{"compound": "hexagonal gallium mononitride", "system": "Nb_Ga defect, charge 0, spin 1, about C3v symmetry, nucleus: N with 3 Ga at 1.93 Å and 1 Nb at 2.16 Å, 2.16 Å from the atom with the most spin", "method": "DD-PBE0 on HSE06 geometries", "isotropic ¹⁴N hyperfine coupling a [MHz]": -3.10, "axial ¹⁴N hyperfine coupling b (A∥ = a + 2b) [MHz]": -0.68, "quadrupole coupling eQVzz/h of ¹⁴N [MHz]": -1.02, "net spin on the atom (in its Voronoi cell) [electrons]": 0.073}
{"compound": "hydroxylated monoclinic ZrO2(-111), with 4.5 bridging OH per nm²", "system": "F atom (bonded to Hf, and to Zr of the surface; one of 2 alike) of intact adsorbed HfF4, coverage 0.75 per nm²", "method": "r2SCAN on r2SCAN+rVV10 geometries", "remark": "a bond of the surface opens", "Bader charge of F (ground state) [e]": -0.75, "Bader charge of F (with the core hole, counting its charge) [e]": 0.00, "adsorbate's gain of Bader electrons with the core hole (which overstates the charge transfer)": 0.18, "range of the initial-state F 1s shifts over the like atoms (highest less lowest) [eV]": 0.11}
{"compound": "dissociation of adsorbed CH3CH(CH3)OH into adsorbed CH3CH(CH3)O and H on Ir(111) with 1.9 preadsorbed Cp ligands per nm²", "system": "1.61 nm² of surface per periodic cell", "method": "rev-vdW-DF2", "remark": "the layer has a lower arrangement that the search missed", "O-H distance in the transition state (breaking bond) [Å]": 1.44, "magnitude of the transition state's imaginary frequency (rigid slab) [cm-1]": 907, "net Bader charge on the adsorbate in the transition state [e]": -0.25, "zero-point correction to the forward barrier [eV]": -0.18}
{"compound": "amorphous indium gallium zinc oxide with an atomic ratio of In:Ga:Zn = 2:1:2", "system": "O atom (bonded to 4 In; 3.81 Å from the defect) at an O vacancy holding one H (charge +1; as H on metal; the missing O was bonded to 1 In, 1 Ga and 1 Zn; nearest metals Ga at 1.9 Å, Zn at 2.2 Å, Zn at 2.7 Å, In at 3.0 Å and Ga at 3.7 Å)", "method": "r²SCAN", "remark": "not checked against measurements; a learned potential made the glass; without the cell's charged background, about 0.2 eV higher per unit of positive charge; with the core hole its sign may differ", "initial-state O 1s binding-energy shift (relative to its element's mean in the defect-free film) [eV]": -0.08, "initial-state O 1s binding-energy shift (relative to the same atom without the defect) [eV]": -0.03}